ScMnCo2C [P2/m]
functional: GGA-PBEsol
length of lattice vector a: 3.781 Å
lattice constant b: 3.781 Å
lattice constant c: 3.811 Å

rhombohedral CaLaPTe(11-20) surface [R3m], 15.1 Å slab
functional: HSE12
remark: doubtful: it includes the strain energy of another functional's geometry
surface energy per unit area: 0.93 J/m^2

orthorhombic MgGaNO(100) surface [Pca21], 11.2 Å slab
functional: LDA
EA: 3.71 eV

tetragonal Pt2Ni(100) surface [I4/mmm], 4.1 Å slab
functional: MEAM (force field)
surface energy per unit area: 2.03 J/m^2

cubic Pd2AgSb(110) surface [Fm-3m], 4.6 Å slab
functional: r²SCAN
work function: 4.37 eV

Pb4STe3 [C2/m], (100) surface, 21.8 Å film
functional: GGA-PBEsol
calculated bandgap energy: 0.67 eV

hexagonal TiMnGaC [P63mc], neutral Mn self-interstitial, supercell of 32 atoms
functional: GGA-PBEsol
electronic DOS in a window of about ±0.4 eV centered on the Fermi energy: 0.618 states/eV per atom
spin polarization near the Fermi level: 4.13 %
maximum local spin moment: 1.257 Bohr magnetons

orthorhombic CrCo(001) surface [Pmma], 8.6 Å slab
functional: MACE-MPA-0 (machine-learned potential)
surface energy per unit area: 2.62 J/m^2